NiAlSn (space group F-43m), on the lattice of NiAlGe | DFT-HSE06 | total magnetic moment per atom 0.00 μ_B/atom